Crystal	Space group	System	Functional	Result
triclinic BaAlSi₅O₂N₇	P1	-	DFT (r2SCAN)	formation energy -1.78 eV atom⁻¹
CsLiZn3O4	Cm	-	DFT (r2SCAN)	bulk modulus 91 GPa
beta-NaFeO2-type MgSiN₂	-	-	r²SCAN+rVV10	net magnetization 0.00 μB per atom
monoclinic Ca₅Ni₃	C2/m	double counting: fixed, bands: pbesol, kelvin: 600	PBEsol+DMFT at 600 K with a fixed double counting, paramagnetic	computed paramagnetic-phase band gap from dynamical mean-field theory 0.0 eV; ratio of the DMFT effective mass to the band mass 1.10; Sommerfeld coefficient γ per formula unit from DMFT 11.3 mJ/(mol K²); maximum persistent local magnetic moment along one axis in the paramagnetic state (DMFT) 0.00 μB; maximum root-mean-square z component of the instantaneous local moment in DMFT 0.87 μB
CrVO4-type VPO₄	-	-	hybrid DFT (HSE06)	computed lowest direct bandgap 3.20 eV
monoclinic Li₂TeS₃	P2₁/c	-	DFT (r2SCAN)	reaction energy for loss of solid sulfur 0.13 eV per S atom; first-step mass loss due to S release 27.0 %
orthorhombic K₂Cu₅Te₅	Cmcm	-	DFT (r2SCAN)	bulk modulus 27 GPa
FeGaGe	Fddd	-	DFT (r2SCAN)	computed energy gap 0.00 eV